Calculated properties

At the PBE level, ordered Hf0.25Zr0.75O2 (P-4m2) ([110] axis strained uniaxially by +0.8%) shows an energy relative to the unstrained cell of 0.841 meV/atom and a uniaxial stress, positive in tension of 3.122 GPa.
According to PBEsol, BaCaVO4 (I4mm) (+3% biaxial strain in the (100) plane) (remark: doubtful) has an energy relative to the unstrained cell of 13.02 meV/atom.
According to PET-OMAD-S (machine-learned potential), Al3As2Sb (I-4m2) (ε_biax = -1% in the (001) plane) has an energy relative to the unstrained cell of 1.445 meV/atom and a mean in-plane stress, positive in tension of -0.921 GPa.
According to PET-OMat-S (machine-learned potential), InGaO3 (R-3) (-4.5% uniaxial strain along [11-20], other dimensions held) has an energy relative to the unstrained cell of 22.96 meV/atom and a uniaxial stress, positive in tension of -14.44 GPa.
At the PBE level, InGa2P3 (P3m1) (ε_biax = -2.4% in the (11-20) plane) shows an energy relative to the unstrained cell of 12.65 meV/atom and a mean in-plane stress, positive in tension of -3.795 GPa.
At the MACE-MPA-0 (machine-learned potential) level, BaCoFeAs2 (I-4m2) (ε_biax = +2% in the (001) plane) shows an energy relative to the unstrained cell of 3.563 meV/atom and a mean in-plane stress, positive in tension of 1.446 GPa.
According to MACE-MPA-0 (machine-learned potential), SrCaHfIrO6 (I-4) (+2.25% uniaxial strain along [100]) has an energy relative to the unstrained cell of 2.952 meV/atom and a uniaxial stress, positive in tension of 3.316 GPa.
According to vdW-DF-C09, marcasite-type RuSb2 (ε_biax = -2.4% in the (001) plane) has an energy relative to the unstrained cell of 27.26 meV/atom and a mean in-plane stress, positive in tension of -8.737 GPa.
At the MACE-MPA-0 (machine-learned potential) level, Ag5CuSn2 (Pmm2) ([100] axis strained uniaxially by -0.75%) shows an energy relative to the unstrained cell of 0.170 meV/atom and a uniaxial stress, positive in tension of -0.398 GPa.
At the PBEsol level, IrCoSi2 (P21) (+2% uniaxial strain along [100]) shows an energy relative to the unstrained cell of 2.820 meV/atom and a uniaxial stress, positive in tension of 3.703 GPa.
According to GFN1-xTB (tight binding), ordered Ge0.2Sn0.8 (R-3m) ([010] axis strained by +2.4%, remaining dimensions unchanged) has an energy relative to the unstrained cell of 4.961 meV/atom and a uniaxial stress, positive in tension of 1.961 GPa.
According to PET-MAD-S 1.6+D3(BJ) (machine-learned potential), AlSb (F-43m) (ε_biax = +1% in the (111) plane) has an energy relative to the unstrained cell of 2.250 meV/atom and a mean in-plane stress, positive in tension of 1.154 GPa.
At the HSE06 level, tetragonal PbTiO3 (P4mm) (ε_biax = +1.2% in the (100) plane) (remark: doubtful: it includes the strain energy of another functional's geometry) shows an energy relative to the unstrained cell of -0.625 meV/atom.
According to CHGNet 0.3.0 (machine-learned potential), YO (F-43m) (ε_biax = -1% in the (110) plane) has an energy relative to the unstrained cell of 0.465 meV/atom and a mean in-plane stress, positive in tension of -0.512 GPa.
At the Tersoff (force field) level, ordered Ge0.75Si0.25 (P-6m2) ([0001] axis strained by +2%, remaining dimensions unchanged) shows an energy relative to the unstrained cell of 4.572 meV/atom and a uniaxial stress, positive in tension of 3.277 GPa.
At the MACE-MPA-0 (machine-learned potential) level, Y2RhZn (P4/mmm) (ε_biax = +3% in the (001) plane) shows an energy relative to the unstrained cell of 16.46 meV/atom and a mean in-plane stress, positive in tension of 4.031 GPa.
According to MACE-MPA-0 (machine-learned potential), VCoNiSi6 (I4mm) (+3% biaxial (001) strain at constant perpendicular cell length) has an energy relative to the unstrained cell of 21.68 meV/atom and a mean in-plane stress, positive in tension of 7.834 GPa.
At the PBEsol level, Hf2NbO6 (P-3m1) (+3% biaxial strain in the (0001) plane, other dimensions held) shows an energy relative to the unstrained cell of 31.37 meV/atom and a mean in-plane stress, positive in tension of 15.40 GPa.
At the EAM (force field) level, FePt2Ni (P4/mmm) (under +1.5% shear between [100] and [001]) shows an energy relative to the unstrained cell of 0.779 meV/atom and a shear stress of 1.308 GPa.
According to PET-OMAD-S+D3(BJ) (machine-learned potential), ZrSn3S8 (R-3m) (+3% biaxial (0001) strain at constant perpendicular cell length) has an energy relative to the unstrained cell of 12.92 meV/atom and a mean in-plane stress, positive in tension of 3.022 GPa.
According to CHGNet 0.3.0 (machine-learned potential), rock-salt AlN (ε_biax = -3% in the (110) plane) has an energy relative to the unstrained cell of 25.52 meV/atom and a mean in-plane stress, positive in tension of -18.22 GPa.
At the LDA level, TlAlF4 (P4/mmm) ([001] axis strained uniaxially by +3%) shows an energy relative to the unstrained cell of 3.037 meV/atom and a uniaxial stress, positive in tension of 2.444 GPa.
According to PBEsol, ordered CuGa0.5Al0.5Te2 (I-4) (ε_biax = +1% in the (001) plane) has an energy relative to the unstrained cell of 1.126 meV/atom and a mean in-plane stress, positive in tension of 0.695 GPa.
According to r2SCAN, ordered Sn0.875Si0.125 (P3m1) (ε_biax = -0.75% in the (10-10) plane) has an energy relative to the unstrained cell of 1.182 meV/atom and a mean in-plane stress, positive in tension of -0.768 GPa.